PBE+D3(BJ) gives MoSe8W3 in P-6m2 (ε_biax = +1% in the (0001) plane) a (0001) out-of-plane strain of -0.385 %. DFT (PBEsol) gives CuFeLa4O8 in Cmmm (ε_biax = +0.8% in the (010) plane) a volume per atom of 14 Å^3/atom. HSE06 hybrid DFT predicts that BiNbO8Si2 in I-4m2 has a calculated electronic band gap of 2.1 eV. HSE06@PBE predicts that HfLi2O6W in C2 (+1.6% [001] uniaxial strain) has a calculated electronic band gap of 5.3 eV. PW91 gives AgBe4Zn in F-43m a N(E) within ~0.2 eV of EF of 0.149 states/eV per atom. LAK gives HfN3TiV in C2/m a total magnetic moment per atom of 0.3 Bohr magnetons per atom. PET-MAD-S 1.6 (machine-learned potential) predicts that HfNb3WC5 in R3m has an E_form of -0.6 eV atom⁻¹. RPBE gives GaInSeTe in Fmmm (ε_biax = +2.25% in the (001) plane) a volume per atom of 33 Å^3/atom.